Simulation summary

[r2SCAN and r2SCAN+rVV10] cubic Al3InSb4 (P-43m): highest linear electro-optical (Pockels) coefficient = 2.85 pm/V, maximum electro-optic figure of merit n³r = 104 pm/V, largest electro-optic n³r normalised to the permittivity along the field = 8.33 pm/V, refractive index (RI) = 3.316
[r2SCAN+rVV10] MgGa2Te2Se2 (P1), at 300 K: median heat-carrier MFP = 83 nm, median heat-carrier speed = 1.8 km/s, median heat-carrier lifetime = 40 ps